AM05 gives HfZr2SnO8 (P-42m) a formation energy of -3.02 eV atom⁻¹. PBEsol predicts that orthorhombic Al2IrCd (Cmcm) has a formation energy of -0.41 eV atom⁻¹. r2SCAN gives monoclinic Be2Si2PAs3 (C2) a formation energy of -0.34 eV atom⁻¹. r2SCAN gives tetragonal Pd2Mg4Ca (P42/mnm) a formation energy of -0.47 eV atom⁻¹. mBEEF gives cubic WCr4V3 (Im-3m) (remark: doubtful: it includes the strain energy of another functional's geometry) a formation energy of 0.04 eV atom⁻¹. r²SCAN+rVV10 predicts that monoclinic Ga4CdO7 (C2/c) has a formation energy of -1.98 eV atom⁻¹. HSE06 gives orthorhombic Mg2Pb2SnSe2Te3 (Imm2) a formation energy of -0.68 eV atom⁻¹. SevenNet-0 (machine-learned potential) predicts that cubic Al4As3P (Pm-3m) has a formation energy of -0.26 eV atom⁻¹.